First-principles data

According to r2SCAN meta-GGA, Cu1 P2 Sc6 (space group P6̄2m) has a theoretical band gap of 0.0 eV. According to HSE06 hybrid DFT, SrLa2Hg3 (space group P4/mmm) (+1.5% shear strain between [100] and [001]) has a theoretical band gap of 0.0 eV. According to HSE06 hybrid DFT, Cr1 Cu1 Te4 (space group P2/m) (-1.5% biaxial strain in the (100) plane) has a theoretical band gap of 0.0 eV. According to HSE06+D3(BJ), As1 Bi3 S3 Te3 (space group Pm) has a theoretical band gap of 0.5 eV.